First-principles data

CGeSn₂ [#160] was studied in PBE (remark: doubtful: it includes the strain energy of another functional's geometry), where its E_form equals 0.70 eV per atom.
The (010) surface of HfMoP2 [Imm2] (8.6 Å film) was studied in PBE, where its D(E) averaged from about 0.2 eV below to about 0.2 eV above E_F equals 0.554 states/eV per atom.